RS-DDH predicts that RbLiZnO₂ in I4̄m2 has a theoretical widest gap near the Fermi level of 5.126 eV and a theoretical gap between filled and empty levels of 5.126 eV.